Calculated properties

crystal	system	functional	remark	kinetic energy of the projectile (at 1.2 fs) [eV]	kinetic energy of the projectile (at 7.1 fs) [eV]	kinetic energy of the projectile (at 13 fs) [eV]	kinetic energy of the projectile (at 19 fs) [eV]	kinetic energy of the projectile (at 26.1 fs) [eV]	kinetic energy of the projectile (at 33.9 fs) [eV]
hydroxylated monoclinic HfO2(-111), with 2.3 terminal OH, 2.3 bridging OH and 2.3 H2O per nm²	one impact of a neutral 25 eV Ar atom, normally incident, aimed 1.16 Å from H at height 0.2 Å and 1.18 Å from O at depth 0.3 Å, substrate temperature 0 K, depths relative to the highest substrate atom, negative above it	r²SCAN molecular dynamics	the total energy wasn't well conserved; one trajectory, not a mean	25.02	24.91	23.91	20.05	15.45	14.34